At the r2SCAN level, a regular Si-Si bond with added 2 H near the interface of SiO2 on Si(001) (model 2) (1.9 Å into the Si from interface 1) (remark: one site in one model; the defect moves or rebonds away from this site; not checked against measurements) shows a passivation energy relative to H2 molecules (negative if exothermic) with the Fermi level at Si midgap of -0.11 eV.
At the binary-encounter-Bethe (BEB) theory on Hartree-Fock orbitals with an ωB97M-V threshold level, gaseous MoOCl(OH) (name: chloro(hydroxo)oxomolybdenum) (remark: not checked against measurements; Hartree-Fock's electronic state may differ from DFT's) shows an electron-impact ionisation rate coefficient for Maxwellian electrons at kT = 2 eV of 1.7e-16 m³/s, an electron-impact ionisation rate coefficient for Maxwellian electrons at kT = 3 eV of 1.5e-15 m³/s, an electron-impact ionisation rate coefficient for Maxwellian electrons at kT = 5 eV of 1.1e-14 m³/s and an electron-impact ionisation rate coefficient for Maxwellian electrons at kT = 10 eV of 6.2e-14 m³/s.
According to PBEsol ΔSCF on r²SCAN+rVV10 geometries, a surface Al atom (bonded to 6 Ru and 3 Al, and to Cl of the adsorbate; level with the adsorbate-free surface's top heavy atom) beside reacted HfCl4 (split into Cl3Hf (on Al and Ru) and Cl (on Al and Ru)) on clean RuAl(110) slab (coverage 1.00 per nm²) (remark: its lab check passed, but had no case like this; its calibration, in a metal, may not carry over; other products may be lower) has a BE(Al 2p3/2) relative to the Fermi edge with single-line experimental calibration of 72.45 eV.
At the r²SCAN+rVV10 level, an antiparallel bilayer of PtSe2 on HfS2 with its upper layer shifted 5/6 of the cell's long diagonal from AbC CbA stacking (sites lettered from the bottom, anions in capitals, strained to a common lattice, AbC AcB is at 1/3) (remark: not checked against measurements) shows a ΔE vs. AbC AcB stacking of 50.41 meV per unit cell, an interlayer separation measured between the facing planes of atoms of 3.464 Å and a change in electrostatic potential from the bottom vacuum to the top vacuum of 47.3 mV.
According to RPBE//r²SCAN+rVV10, hydroxylated α-Al2O3(0001) with 15.3 × 10¹⁴ bridging OH cm⁻² and 2.9 × 10¹⁴ adsorbed HCl cm⁻² (1.37 nm² cell) has a vacuum level shift relative to the unmodified surface, referenced to the electrostatic potential deep in the slab of 2.61 eV.
At the LC-ωPBE-D3(BJ)/SMD//B3LYP-D4 level, the hydrolysis of the Ge-Ge bond in GeH(GeH3)(OH)-GeH3 (a cluster model of germanium) in aqueous solution (3 further explicit waters, in pure water, direct path with no adduct) (remark: this method missed its lab check; the change with temperature is unreliable; ωB97M-V's barriers for Ge and SiGe are far above those from measured etch rates) shows a log10 of the per-bond transition state theory rate in s⁻¹ at 80 °C in pure H2O of -11.4 and a log10 of the per-bond transition state theory rate in s⁻¹ at 160 °C in pure H2O of -8.4.
At the rev-vdW-DF2 level, CH3NH2(ads) on Ru(0001) (remark: this method missed its lab check) shows an adsorbate binding energy (negative = attractive) of -1.38 eV and a formation energy E_f with respect to gaseous CH4, NH3 and H2 of -0.34 eV.
At the PBEsol level, Rh2 cluster adsorbed on monolayer MoSe2 (unreacted with the surface) (remark: the same calculation in r2SCAN+rVV10 missed its lab check; rests on an intact structure that is metastable against reacting with the surface) shows an energy of the heaped or upright form less the flat-lying form of 1.62 eV.
At the r²SCAN on PBEsol geometries level, the Ag vacancy at the 1/2⟨110⟩ edge dislocation in Ag in Fm-3m (Burgers vector 1/2⟨110⟩, line along ⟨112⟩, glide plane (111), one defect per 9.9 Å of line) (remark: this method missed its lab check) shows a dislocation binding energy E_b (E_b > 0 means attraction) of 0.22 eV.
According to r2SCAN, Cu at the Σ5 symmetric tilt grain boundary on the (310) plane with [001] tilt axis in fcc Ir (one solute atom per 0.94 nm²) (remark: not checked against measurements) has a free-surface segregation energy, ΔE_seg^FS, relative to substitutional solute in bulk Ir, with the solute where cleavage leaves it (negative = segregation favored) of -0.55 eV.
At the r²SCAN ΔSCF on r²SCAN+rVV10 geometries level, a surface O atom (bonded to Si, and to Hf of the adsorbate; 0.3 Å below the adsorbate-free surface's top heavy atom) beside the adsorbed product of the step O-HfCl(OH)2* + H2O → O-Hf(OH)3* + HCl (earlier: HfCl4 binds at O-H and loses Cl as HCl, then H2O replaces the grafted group's Cl with OH, releasing HCl (twice)) on hydroxylated α-cristobalite SiO2(101) (single silanols, 4.9 OH/nm²) (coverage 0.61 per nm²) (remark: its lab check passed, but had no case like this; the product may have lower forms) shows an O 1s binding energy (referenced to the vacuum level of the adsorbate-free surface, calibrated to one measured line) of 537.18 eV, a XPS chemical shift of O 1s from the substrate component of -0.79 eV, an initial-state contribution to the O 1s core-level shift relative to the substrate peak of -0.33 eV and a relaxation contribution to the O 1s chemical shift with respect to the substrate peak of -0.46 eV.
According to HSE06 on r²SCAN geometries, an H atom (of a hydroxyl; nearest O at 0.972 and 2.32 Å; its O has Zn at 1.91 Å (which has 3 O), Ga at 1.95 Å (4 O)) at interstitial H (charge +1; as a hydroxyl; nearest metals Zn at 2.4 Å, Ga at 2.5 Å, Zn at 2.7 Å, Zn at 3.3 Å and Zn at 3.3 Å) in InGaZnO4 (amorphous, low density, 4.75 g/cm³) (remark: such values missed their lab check, which had only other elements; a learned potential made the glass; includes a lasting rearrangement of the glass) has a C_Q (e²qQ/h) of ²H of 0.281 MHz and an electric-field-gradient (EFG) asymmetry η of 0.07.
According to LAK ΔSCF on r²SCAN geometries, an O atom (neighbours Zn at 1.95 Å (which has 3 O), Zn at 1.98 Å (4 O), In at 2.09 Å (5 O), In at 2.13 Å (6 O); 2.78 Å from the defect) at an O vacancy (charge 0; the missing O was bonded to 2 In and 2 Zn; nearest metals Zn at 1.6 Å, In at 2.0 Å, Zn at 2.2 Å, In at 2.6 Å and Zn at 2.7 Å) in a-InZnO (In:Zn = 1:3) (remark: not checked against measurements; a learned potential made the glass; it may ionize in a larger cell) has an O 1s binding energy relative to the average for oxygen in the defect-free film of -0.43 eV.
According to LAK ΔSCF on r²SCAN geometries, a Ga atom (neighbours O at 1.82, 1.82, 1.85 and 1.88 Å; nearest metal In at 2.81 Å) in amorphous indium gallium zinc oxide with an atomic ratio of In:Ga:Zn = 3:1:2 (defect-free, quenched sample 2) (remark: not checked against measurements; a learned potential made the glass) has a Ga 2p binding energy relative to the average for gallium in the defect-free film of 0.11 eV.
According to rev-vdW-DF2, SiCl3CH3(ads) on Cu(111) has a C–H bond distance in the adsorbate of 1.10 Å, a C–Si bond distance in the adsorbate of 1.84 Å and a largest Si-Cl bond length inside the adsorbate of 2.06 Å.
At the r²SCAN+rVV10//rev-vdW-DF2 level, SiI2CH3 adsorbed on Si-terminated PtSi(011) (axes b < a < c) (remark: the same calculation in rev-vdW-DF2 missed its lab check) shows a reaction energy of formation from gaseous CH4, SiH4, HI and H2 of -2.85 eV.
According to r2SCAN, the (32-52) twin boundary in hcp Zr (remark: this method missed its lab check; may include another fault beside the boundary; a lower structure may exist; may depend on the cell's size) has a GBE of 0.621 J/m^2 and an area-normalised excess volume of 0.04 Å.
According to DLPNO-CCSD(T)/CBS//B3LYP-D4 plus ωB97M-V/SMD solvation, Si-Si scission by F⁻(aq) (Si model cluster: SiH(OH)2-SiH3) (3 further explicit waters, etchant at 1 mol/L, an alternative to the lowest path found, associative path) (remark: this method missed its lab check) has a Gibbs free energy barrier at 25 °C (largest rise from the reactants or any preceding minimum) of 50.0 kJ/mol.
According to LC-ωPBE-D3(BJ)/SMD//B3LYP-D4, Al–N bond cleavage by aqueous HCl in [Al(OH)3–NH2]⁻ (a cluster model of AlN in alkaline solution) (3 further explicit waters, etchant at 1 mol/L, its parts already together, a path on which the metal first binds the new group) (remark: this method missed its lab check; includes the metal's uptake of water; the metal may hold too few waters) has a complexation free energy at 25 °C (reactant complex minus separated reactants) of -110.5 kJ/mol, a ΔG_TS1 relative to the sum of the isolated reactants (Al–Cl bond making, T = 25 °C) of -100.2 kJ/mol, a Gibbs free energy of the intermediate (bond intact, new non-water ligand on the metal) relative to the separated reactants at 25 °C of -110.7 kJ/mol, a ΔG‡(TS2) with respect to the separated reactants for Al–N bond scission at 25 °C of -69.1 kJ/mol and a G(product complex) − G(separated reactants) at 25 °C of -89.3 kJ/mol.
At the HSE06 level, Mg in an interstitial position (Mg_i) in GaP (in the lowest form on its migration path) (remark: not checked against measurements) shows a one third of the trace of the isotropic elastic dipole tensor, Tr(P)/3, in the +2 charge state with the Fermi energy at the valence-band edge (positive if the defect expands the lattice) of 10.7 eV.
According to r²SCAN with HSE06 band edges, Re on Hf's site in monoclinic HfO2 in P21/c (with the pure elements as reservoirs) (remark: not checked against measurements) has a defect formation energy with E_F halfway between the VBM and CBM of 7.74 eV and a q minimizing the formation energy E_f(q) at E_F = E_g/2 above the VBM of 1 e.
At the PBEsol ΔSCF on r²SCAN+rVV10 geometries level, an O atom (bonded to C and Ti, and to Al of the surface; one of 3 alike) of intact adsorbed Ti(OMe)4 on clean NiAl(110) slab (coverage 1.08 per nm²) (remark: not checked against measurements) shows a core-level O 1s binding-energy shift (relative to O bonded to C and Ti in gaseous Ti(OMe)4, after adding the adsorbate-free surface's work function) of -0.26 eV.
At the HSE06 level, tetragonal (P42/nmc) HfO2 co-doped with 3.12 at.% In and 3.12 at.% Ta (cation basis) (stress-free, one quasi-random Hf30InTaO64 cell) (remark: the same calculation in r2SCAN+rVV10 missed its lab check; the tetragonal cell is distorted, and is tetragonal only on average; the cell is held, and may deform if free; linear only in small fields; functionals disagree widely) shows an orientationally averaged static dielectric constant, clamped cell of 30.6, a smallest eigenvalue of the static ε_r tensor at zero strain change of 18.8, an intermediate principal clamped static permittivity ε^S of 29.3 and a maximum principal value of the clamped static dielectric tensor (constant strain) of 43.8.
According to r²SCAN+rVV10, the reaction Si-Si + HF → Si-F + H-Si of one molecule with one Si-Si bond in a-SiO_x with x = 1.75 (simulation cell: Si40O70) (at one 2.35 Å bond picked for a low product, with the attacked Si bonded to 3 O and 1 Si, and the leaving Si to 3 O and 1 Si at angles of 106°, 111° and 113° to the bond, with the molecule beside it, before it reacts) (remark: the glass is a bond-switching model) has a Bader charge on Si at the site of attack of 2.37 e, a Bader charge on the leaving Si atom of 2.54 e, an AIM charge on the fluorine atom from the reactant molecule of -0.80 e and a q_Bader(transferred H) of 0.76 e.